DFT results

Task: estimate the r2SCAN+rVV10 result for one Ag atom on suspended single-layer 1H-MoS₂ with a pair of neighbouring V_S in the upper face (relaxed adsorption geometry, approach from above) (remark: this method missed its lab check).
Answer: atom height above the monolayer mid-plane 2.10 angstrom

Q: What does HSE06 + Boltzmann transport with a constant mean free path give for ZrVP (space group Pnma) (r2SCAN structure, axes b < a < c) (remark: the same calculation in r2SCAN missed its lab check; the mean Hall coefficient's sign depends on the scattering that is assumed)?
A: The low-field Hall coefficient R0 for H ∥ a at T = 295 K is 3.95 ×10⁻¹⁰ m³/C, the ordinary low-field Hall coefficient RH for B ∥ b at 295 K (negative for electrons) is 3.25 ×10⁻¹⁰ m³/C, the low-field ordinary RH (295 K, H ∥ c) is -4.75 ×10⁻¹⁰ m³/C and the 295 K ordinary Hall coeff. (low field, avg. over directions, − for electrons, + for holes) is 0.816 ×10⁻¹⁰ m³/C.

Task: estimate the PBEsol result for the band of the wag of SiH2 bonded to Si (mixed with the wag of H bonded to two Si; one mode per cell) at the reacting site after the step Si2H6(g) → Si2H5* + H* (at the two atoms of one dimer (bare Si and bare Si)) on clean Si0.75Ge0.25(001)-2×1 (cell covering 2.4 square nanometres) (remark: not checked against measurements; the product may have lower forms; rough, from few k-points).
Answer: IR intensity per cell summed over both in-plane directions 240 km/mol

Q: What does harmonic transition-state theory on optB88-vdW//rev-vdW-DF2 give for the reaction MoO((CH3)3CN)* → Mo((CH3)3CN)* + O* on Mo(110) (remark: the same calculation in rev-vdW-DF2 missed its lab check on barriers; a bond is so stretched that an adsorbate may be little more than its pieces; a ligand is bound by another atom than usual; the saddle has no imaginary mode on a rigid slab; the barrier may be too low, as DFT didn't follow the whole path; an earlier saddle may be higher)?
A: The log10 kb (s⁻¹ per site, unit coverages) at 300 °C is 7.7.

Task: estimate the transition-state theory on ωB97M-V//r2SCAN+rVV10 result for the reaction C2H5S* + H* → EtSH at a full inhibitor layer of ethanethiol (bound by EtSH + OH* → C2H5S* + H2O; 3.3 per nm²) on amorphous HfO2 with 6.7 OH per nm² (1.19 nm² cell) (remark: r2SCAN+rVV10 missed its lab check on layers' densities and losses; one patch of a glass that a learned potential made; the reference surface relaxed to a lower form).
Answer: log10(r_net / s⁻¹) per site at 150 °C, competing reactions neglected -9.5, log10(r_net / s⁻¹) per site at 250 °C, competing reactions neglected -4.3, log10(r_net / s⁻¹) per site at 350 °C, competing reactions neglected -0.8 and log10(r_net / s⁻¹) per site at 450 °C, competing reactions neglected 1.7

Q: What does scalar-relativistic r2SCAN give for an isolated pair of neutral P and As atoms (lowest electronic state found)?
A: The highest occupied molecular orbital (HOMO) energy at r = 0.2 Å is -4.01 eV, the highest occupied molecular orbital (HOMO) energy at r = 0.25 Å is -3.71 eV, the highest occupied molecular orbital (HOMO) energy at r = 0.3 Å is -3.74 eV, the highest occupied molecular orbital (HOMO) energy at r = 0.35 Å is -3.41 eV, the highest occupied molecular orbital (HOMO) energy at r = 0.4 Å is -4.10 eV and the highest occupied molecular orbital (HOMO) energy at r = 0.45 Å is -3.21 eV.

Q: What does r2SCAN+rVV10 give for O adatom on clean W(110) (coverage of 0.88 × 10¹⁴ cm⁻²)?
A: The distortion energy of the surface on adsorption is 0.14 eV, the interaction energy (E_int) of the distorted fragments, adsorbate and surface is -7.45 eV, the dispersion component of the adsorption energy from the nonlocal correlation functional is -0.11 eV, the ZPE change on adsorption is 0.07 eV and the harmonic wavenumber of the highest-frequency adsorbate mode is 522 cm-1.

Task: estimate the rev-vdW-DF2 result for CH₃CH(CH₂)CH₃ transfer from adsorbed CpAl(CH₃CH(CH₂)CH₃)2 to the Al/Sc-terminated Al₃Sc(111) surface to leave adsorbed CpAl(CH₃CH(CH₂)CH₃) (remark: this method puts whole depositions too far uphill).
Answer: ΔE_rxn (species adsorbed separately) -0.16 eV

Task: estimate the RPBE//rev-vdW-DF2 result for Co(iPr-dad)2 adsorbed on Co/Si-terminated CoSi(100) precovered with 20.5 Co per nm² (1.56 nm² cell, iPr-dad: 1,4-diisopropyl-1,4-diazabutadiene) (remark: the same calculation in rev-vdW-DF2 missed its lab check on clean surfaces; may include the slab's own magnetism).
Answer: adsorption energy E_ads (negative = bound) -0.29 eV

Task: estimate the transition-state theory on ωB97M-V//PBE0-D3(BJ) result for the gas-phase reaction SiH3(iBu) → SiH2 + isobutane (remark: not checked against measurements).
Answer: common logarithm of the unimolecular rate coefficient in the high-pressure limit (s⁻¹), 200 °C -19.1, common logarithm of the unimolecular rate coefficient in the high-pressure limit (s⁻¹), 300 °C -13.4 and common logarithm of the unimolecular rate coefficient in the high-pressure limit (s⁻¹), 400 °C -9.4

Task: estimate the LDA result for perovskite SrTiO3 with 4 Ba for Sr in 8 formula units (one quasi-random cell, stress-free, space group Cc, pseudocubic axes a ≤ b ≤ c, single domain at 0 K and fixed strain) (remark: the same calculation in r2SCAN+rVV10 missed its lab check; functionals disagree over twofold along one direction; the cell is polar, so this may be a frozen ferroelectric's response; omits the quantum motion that keeps real SrTiO3 non-polar).
Answer: minimum eigenvalue of the total (electronic + ionic) dielectric tensor 134, median eigenvalue of the static permittivity tensor εs 337 and max. principal static k-value 426

Q: What does transition-state theory on RPBE with PBEsol's prefactor give for an isolated Cu adatom on Rh(111) covered with 0.25 ML of N (remark: not checked against measurements; the added element's arrangement is assumed)?
A: The rate constant k_hop(25 °C) per path, easiest direction is 1.1e+10 s⁻¹, the rate constant k_hop(100 °C) per path, easiest direction is 3.4e+10 s⁻¹ and the rate constant k_hop(250 °C) per path, easiest direction is 1.2e+11 s⁻¹.

Q: What does LAK on r2SCAN geometries give for an O atom (bonded to 1 In, 1 Ga and 1 Zn; 3.44 Å from the defect) at an O vacancy (charge 0; the missing O was bonded to 1 Ga and 2 Zn; nearest metals Zn at 1.8 Å, Zn at 2.4 Å, Ga at 3.5 Å, Zn at 3.6 Å and Zn at 3.6 Å) in amorphous InGaZnO4 (remark: such values missed their lab check; a learned potential made the glass; it may ionize in a larger cell; includes a lasting rearrangement of the glass)?
A: The ¹⁷O quadrupolar coupling constant C_Q is 4.85 MHz.

Q: What does rev-vdW-DF2//r2SCAN+rVV10 give for the etch step (*N)2(*NH)SiF + HF(g) + H2O(g) → (*N)(*NH)SiF2 + *NH + H2O(g) (HF breaking the Si-N back bond (to *N), with H2O as the proton's relay) on amorphous Si3N4 with 4.3 NH2 and 4.3 NH per nm² (at the Si that starts bonded to F at 1.61, N at 1.70, N at 1.78 and N at 1.82 Å, whose 1.78 Å bond breaks, 1.16 nm² cell) (remark: r2SCAN+rVV10 missed its lab check on barriers; a lower path may exist; its edge-sharing tetrahedra may be unusually reactive; one patch of a glass that a learned potential made; one site of one small amorphous model; the surface is metastable, as it has a lower form)?
A: The energy barrier from the adsorbed reactants to the transition state is 1.48 eV, the ΔETS vs. isolated reactants is 0.15 eV and the reverse barrier from the adsorbed products is 1.67 eV.

Q: What does ωB97M-V//ωB97X-D3(BJ) give for gaseous OBr2 (name: oxygen dibromide)?
A: The Br 4p character of the vertically ionized orbital is 60 %, the O 2p character of the vertically ionized orbital is 40 % and the root-mean-square orbital radius r_rms of the electron removed by vertical ionization is 1.8 angstrom.

Task: estimate the PBEsol result for Si at the Σ13 (320)[001] symmetric tilt grain boundary in fcc Cu (Γ = 1/0.69 atoms/nm²) (remark: only its sign in r2SCAN was checked against measurements).
Answer: Δ(2γ_int) per solute atom in the Rice-Wang model, solute in the as-cleaved position (negative = embrittling) 0.02 eV